Simulation summary

With r2SCAN+U, we obtain for trigonal niobium vanadium oxide (Nb₆V₄O₁₁) (#164) a rigidity modulus of 115 GPa and a tensile modulus of 292 GPa.